Simulation summary

melt-quenched amorphous InGaZnO4 (quench rate 270 K/ps), Ga atom (bonded to 4 O at 1.83 to 1.89 Å) (the higher in coupling of 2 such), quenched structure 4, no defects by DFT (r2SCAN) (remark: such values missed their lab check; a learned potential made the glass) → ⁷¹Ga quadrupole coupling constant (C_Q) 13.8 MHz, asymmetry parameter η of the electric field gradient tensor 0.26